{"formula": "ordered AgAl0.5In0.5", "sg": "R3m, #160", "xc": "HSE06", "remark": "doubtful: it includes the strain energy of another functional's geometry", "E_form [eV atom⁻¹]": 0.03}